DFT results

formula & method & remark & Allen-Feldman thermal conductivity at 600 K [W/(m K)] \\
\hline
amorphous 42.6Al2O3-27.9HfO2-12.4La2O3-17.1TiO2 (mol%) & r2SCAN+rVV10 & a learned potential made the glass; this method failed its lab check; its conductivities tend to be low & 1.14 \\